We ran r2SCAN meta-GGA on the (21-30) facet of 2H delafossite silver aluminate and found that its surface formation energy is 1.30 J/m2.
We ran r2SCAN+rVV10 on In2SiS3 in P-1 and found that its G is 9 GPa and its modulus of elasticity is 23 GPa.
We ran an optimally tuned hybrid (PBE-based) on ZnAlSbTe in Cc and found that its optimally tuned short-range exact-exchange fraction is 30.7 % and its mean-square spread of the Wannier orbital chosen for optimal tuning is 4.34 Å².
We ran r2SCAN+rVV10 on Sr4CuSbTe3 in P63/mmc and found that its net spin moment is 0.00 μB/atom.
We ran r2SCAN meta-GGA on LiNb2O5 in Cmcm and found that its heat of formation is -2.75 eV atom⁻¹.
When Ba4Sr4Y4Al3SiO17N2F in Cm is calculated with HSE06 hybrid DFT, the calculated Eg (direct) is 4.12 eV and the calculated band gap with SOC is 4.06 eV.
When HgAl2O4 in Fd-3m is calculated with r2SCAN+rVV10, the effective mass of electrons is 0.27 m0.
We ran r2SCAN meta-GGA on the (10-11) surface of SrPd7ClF15 in R3 and found that its surface formation energy is 0.58 J/m2.